- rhombohedral Sr2NI (10-14) on a cubic Mg2Ge (111) substrate: r2SCAN+rVV10 with HSE06 band edges VBM of Sr2NI relative to Mg2Ge -1.59 eV, CBM of Sr2NI relative to Mg2Ge 0.787 eV
- orthorhombic Ca3GeO (110) on a trigonal MgAl2C2 (0001) substrate: r2SCAN+rVV10 with HSE06 band edges VBM of Ca3GeO relative to MgAl2C2 0.937 eV, CBM of Ca3GeO relative to MgAl2C2 -0.980 eV
- perovskite GdGaO3 (001) on a tetragonal BaTe2 (101) substrate: r2SCAN+rVV10 with HSE06 band edges (remark: 4f levels left out) VBM of GdGaO3 relative to BaTe2 -2.86 eV, CBM of GdGaO3 relative to BaTe2 1.89 eV
- hexagonal WS2 (0001) on a hexagonal MoSe2 (0001) substrate, lattice match 2: r2SCAN+rVV10 with HSE06 band edges VBM of WS2 relative to MoSe2 -0.267 eV, CBM of WS2 relative to MoSe2 -0.165 eV
- delafossite CuCrO2 (1-102) on a defect chalcopyrite ZnIn2Te4 (100) substrate: r2SCAN+rVV10 with HSE06 band edges VBM of CuCrO2 relative to ZnIn2Te4 0.335 eV, CBM of CuCrO2 relative to ZnIn2Te4 2.15 eV
- tetragonal Ca4Sb2O (001) on a SiO2 (001) (I-42d) substrate: r2SCAN+rVV10 with HSE06 band edges VBM of Ca4Sb2O relative to SiO2 4.54 eV, CBM of Ca4Sb2O relative to SiO2 -1.93 eV
- orthorhombic SrSi6N8 (010) on a cubic Li2Te (111) substrate: r2SCAN+rVV10 with HSE06 band edges VBM of SrSi6N8 relative to Li2Te 0.792 eV, CBM of SrSi6N8 relative to Li2Te 2.31 eV
- antifluorite K2S (110) on a kesterite Cu2ZnSnS4 (100) substrate: r2SCAN+rVV10 with HSE06 band edges VBM of K2S relative to Cu2ZnSnS4 -0.265 eV, CBM of K2S relative to Cu2ZnSnS4 1.76 eV
- cubic InSb (111)A on a hexagonal MoTe2 (0001) substrate: r2SCAN+rVV10 with HSE06 band edges VBM of InSb relative to MoTe2 0.867 eV, CBM of InSb relative to MoTe2 -0.253 eV
- hexagonal K3Sb (10-10) on a tetragonal CuInS2 (101) substrate: r2SCAN+rVV10 with HSE06 band edges VBM of K3Sb relative to CuInS2 0.323 eV, CBM of K3Sb relative to CuInS2 0.00341 eV
- tetragonal TmOI (001) on an α-SrTa2O6 (001) substrate: r2SCAN+rVV10 with HSE06 band edges (remark: 4f levels left out) VBM of TmOI relative to SrTa2O6 1.24 eV, CBM of TmOI relative to SrTa2O6 0.449 eV
- F-43m InAs(110) on Pbcn CaB2O4(001): r2SCAN+rVV10 with HSE06 band edges VBM of InAs relative to CaB2O4 3.10 eV, CBM of InAs relative to CaB2O4 -3.83 eV
- P212121 BaGeO3(001) on R-3m GeSb2Te4(0001): r2SCAN+rVV10 with HSE06 band edges VBM of BaGeO3 relative to GeSb2Te4 -2.26 eV, CBM of BaGeO3 relative to GeSb2Te4 3.01 eV
- trigonal Ge2Sb2Te5 (0001) on a rhombohedral Al2O3 (0001) substrate: r2SCAN+rVV10 with HSE06 band edges VBM of Ge2Sb2Te5 relative to Al2O3 2.40 eV, CBM of Ge2Sb2Te5 relative to Al2O3 -5.46 eV
- P21/c BaO2H2(10-1) on P-3m1 CaCd2Sb2(0001): r2SCAN+rVV10 with HSE06 band edges VBM of BaO2H2 relative to CaCd2Sb2 -3.78 eV, CBM of BaO2H2 relative to CaCd2Sb2 2.12 eV
- Fm-3m Li3Sb(110) on P-4m2 Si3Ge(112) [diamond structure (110)]: r2SCAN+rVV10 with HSE06 band edges VBM of Li3Sb relative to Si3Ge -0.0952 eV, CBM of Li3Sb relative to Si3Ge 0.108 eV
- zinc-blende ZnTe (110) on a cubic GaN (110) substrate: r2SCAN+rVV10 with HSE06 band edges VBM of ZnTe relative to GaN 1.34 eV, CBM of ZnTe relative to GaN 0.374 eV
- cubic ZnSe (100) on a rock-salt NiO (100) substrate: r2SCAN+rVV10 with HSE06 band edges VBM of ZnSe relative to NiO 0.807 eV, CBM of ZnSe relative to NiO -1.48 eV
- cubic Si (100) on an orthorhombic Sr2Sn (001) substrate: r2SCAN+rVV10 with HSE06 band edges VBM of Si relative to Sr2Sn -0.398 eV, CBM of Si relative to Sr2Sn 0.190 eV
- orthorhombic BaTiO3 (100) on a fluorite CaF2 (110) substrate, lattice match 2: r2SCAN+rVV10 with HSE06 band edges VBM of BaTiO3 relative to CaF2 2.82 eV, CBM of BaTiO3 relative to CaF2 -3.16 eV
- cubic La2Hf2O7 (110) on a tetragonal CuAlSe2 (110) substrate: r2SCAN+rVV10 with HSE06 band edges VBM of La2Hf2O7 relative to CuAlSe2 -2.31 eV, CBM of La2Hf2O7 relative to CuAlSe2 1.29 eV
- cubic SrF2 (111) on a rhombohedral Bi2Se3 (0001) substrate: r2SCAN+rVV10 with HSE06 band edges VBM of SrF2 relative to Bi2Se3 -3.21 eV, CBM of SrF2 relative to Bi2Se3 5.64 eV
- tetragonal BaSrTi2O6 (100) [perovskite (110)] on a monoclinic La2Si2O7 (011) substrate: r2SCAN+rVV10 with HSE06 band edges VBM of BaSrTi2O6 relative to La2Si2O7 0.00748 eV, CBM of BaSrTi2O6 relative to La2Si2O7 -3.64 eV
- orthorhombic BaPdS2 (110) on a cubic NaCl (110) substrate: r2SCAN+rVV10 with HSE06 band edges VBM of BaPdS2 relative to NaCl 3.39 eV, CBM of BaPdS2 relative to NaCl -2.10 eV